Simulation summary

compound & symmetry & case & method & remark & result & observed \\
\hline
orthorhombic Bi$_{4}$Ti$_{3}$O$_{12}$ & Aea2 & - & MPB, on r²SCAN with the gap of HSE06 & - & smallest centre-to-centre separation of a waveguide pair at λ = 633 nm 744 nm & - \\
MgFeGe & P4/nmm & - & r²SCAN & - & compression modulus 87 GPa & - \\
TiAlSi & Cmcm & - & r²SCAN & - & atomic volume 14.9 Å³ per atom & - \\
Tl$_{2}$BaTe$_{2}$ & R$\bar{3}$m & - & HSE06 & - & calculated minimum direct band gap 2.13 eV; calculated band gap including spin-orbit coupling 1.57 eV & - \\
Rh$_{5}$Ir$_{3}$O$_{12}$ & R3 & - & HSE06 & - & calculated E$_{g}$ 2.06 eV & - \\
Li$_{6}$Mg$_{3}$CrGe$_{2}$O$_{12}$ & P1 & - & r²SCAN+U, with HSE06's ε∞ & - & highest optical phonon frequency for q → 0 including the nonanalytic term 845 cm^-1 & - \\
LiBaGaP$_{2}$ (103) surface & I$\bar{4}$m2 & - & r²SCAN & may be polar & E$_{surf}$ 0.60 J/m² & - \\
LiHo$_{2}$O$_{3}$ & Immm & - & r²SCAN & 4f moments left out & net magnetization 0.00 μB per atom & - \\
In$_{2}$TaNbO$_{6}$ & R3 & - & HSE06 & - & calculated E$_{g}$ 2.19 eV & - \\
TiGeO$_{4}$ & I$\bar{4}$m2 & - & HSE06 & - & formation energy from the elements -2.40 eV/atom & - \\
(SF$_{3}$)(BF$_{4}$) & P2$_{1}$3 & no spin & r²SCAN+rVV10 & - & formation energy from the elements -2.39 eV/atom & (SF3)(BF4) (phase not stated): formation enthalpy = -2025 kJ/mol, or -2.332 eV/atom (298 K) \\
SrLaOs$_{2}$Ir$_{2}$Si$_{4}$ & C222 & - & r²SCAN, with independent particles & - & film extinction coefficient at 193 nm 2.01; film n at 193 nm 2.12; thickness needed to block 193 nm light to OD 3 52 nm & - \\
LiMnScTi3O8 & R3m & double counting: following, bands: pbesol, kelvin: 600 & PBEsol+DMFT at 600 K, paramagnetic, with an assumed rate for phonons & with mostly assumed scattering & DMFT-calculated specific electrical resistance at 600 K 311 μΩ·cm; thermoelectric power calculated within DMFT at 600 K -20 uV/K & - \\
GdRuZnB$_{6}$ & Pbam & temperature: 300 & r²SCAN & without scattering by spins & κ$_{L}$ along the highest-κ direction at 300 K (r2SCAN, BTE) 12.84 W/(m·K); isotropic average of the lattice thermal conductivity tensor at 300 K without isotopic disorder (phonon Boltzmann equation, r2SCAN meta-GGA) 9.46 W/(m·K); r2SCAN-BTE κ$_{l}$ ∥ a at 300 K 6.63 W/(m·K); component of the lattice thermal conductivity tensor along b at 300 K (DFT-r2SCAN, BTE) 5.14 W/(m·K); r2SCAN BTE lattice thermal conductivity along c at 300 K 12.84 W/(m·K) & - \\
O3-NaCoO$_{2}$ (10$\bar{1}$7) surface & - & no spin & r²SCAN+U & - & E$_{surf}$ 1.35 J/m² & - \\
orthorhombic BeSiN2 & Pna21 & temperature: 300, grain: 20 & r²SCAN & - & r2SCAN BTE lattice thermal conductivity along c at 300 K 147.99 W/(m·K) & - \\
ZnGa$_{2}$ON$_{2}$ & P3m1 & - & DD-r²SCANH with spin-orbit coupling & - & calculated E$_{g}$ 3.04 eV & - \\
CaIn$_{2}$O$_{4}$ (100) surface & Fd$\bar{3}$m & - & r²SCAN & - & E$_{surf}$ 1.06 J/m² & - \\
InMo(BO$_{3}$)$_{2}$ & R$\bar{3}$ & temperature: 300 & Boltzmann equation in r²SCAN+U & without scattering by spins & average κ$_{lat}$ (r2SCAN+U, 300 K) 20.6 W/(m·K); lattice thermal conductivity along the least conductive direction at 300 K (BTE, r2SCAN+U) 18.23 W/(m·K); r2SCAN+U Boltzmann-transport phonon thermal conductivity anisotropy factor (highest/lowest direction) at T = 300 K 1.19 & - \\
MgNiO$_{2}$ & I4$_{1}$/amd & - & r²SCAN+U & without scattering by spins & κ$_{ph}$,a (300 K, r2SCAN+U BTE) 37.86 W/(m·K); κ$_{lat}$,b (300 K, BTE, r²SCAN+U) 37.86 W/(m·K); c-axis lattice thermal conductivity at 300 K from the Boltzmann transport equation with r2SCAN+U 35.87 W/(m·K); lattice thermal conductivity along the most conductive direction at 300 K (BTE, r2SCAN+U) 37.86 W/(m·K); directionally averaged isotopically pure lattice thermal conductivity κ$_{lat}$ at 300 K from the Boltzmann transport equation with r²SCAN+U 38.25 W/(m·K) & - \\
B$_{4}$As$_{3}$P & P$\bar{4}$3m & temperature: 300 & r²SCAN & - & κ$_{L}$ along the highest-κ direction at 300 K (r2SCAN, BTE) 393.73 W/(m·K); isotropic average of the lattice thermal conductivity tensor at 300 K without isotopic disorder (phonon Boltzmann equation, r2SCAN meta-GGA) 416.97 W/(m·K); proportion of heat-carrying phonon scattering due to four-phonon interactions in an r2SCAN BTE calculation at 300 K 7.5 %; phonon mean free path at 50% cumulative lattice thermal conductivity at 300 K (BTE, r2SCAN) 657.1 nm; r2SCAN-BTE κ$_{l}$ ∥ a at 300 K 393.73 W/(m·K); component of the lattice thermal conductivity tensor along b at 300 K (DFT-r2SCAN, BTE) 393.73 W/(m·K) & - \\
Mg$_{2}$Cu$_{3}$Zn & P6$_{3}$/mmc & - & PBEsol & - & shear modulus G 46 GPa; Young's modulus E 119 GPa & - \\
AlRe$_{3}$O$_{12}$ (211) surface & C2/c & - & r²SCAN & perhaps lowered by a distortion & E$_{surf}$ 0.33 J/m² & - \\
CuTiO3 & Cc & - & r²SCAN+U & without LO-TO splitting & top zone-centre optical mode 773 cm^-1 & - \\
β-WSi$_{2}$ & - & - & r²SCAN & - & density 9.96 g/cm3; crystal binding energy relative to isolated atoms 6.01 eV/atom & density = 10.12 g/cm³ (CrSi2 type (C40), X-ray density) \\
Cs$_{4}$GaAlBi$_{4}$ & Pnma & - & r²SCAN & - & density 5.30 g/cm3; signed distance to the hull of all other phases (positive above) 2 meV atom⁻¹; crystal binding energy relative to isolated atoms 2.30 eV/atom & - \\
BAsO$_{3}$ & Pna2$_{1}$ & - & G0W0 with spin-orbit coupling & - & calculated E$_{g}$ 8.05 eV & - \\
SrGa$_{2}$As$_{2}$O & R3m & - & r²SCANh & - & calculated E$_{g}$ 1.89 eV & - \\
LiVO3 & R3c & - & r²SCAN & - & formation energy from the elements -2.50 eV/atom & - \\
TlFeOF2 & P4/mmm & (210) surface & r²SCAN+U & - & E$_{surf}$ 0.36 J/m² & - \\
ilmenite CoMnO$_{3}$ & - & - & r²SCAN+U & - & net magnetization 0.00 μB per atom & saturation moment per atom = 0.14 μB (ilmenite, approximate, per formula unit) \\
MgCdP$_{4}$ & Pc & - & r²SCAN+rVV10 & - & formation energy from the elements -0.32 eV/atom & - \\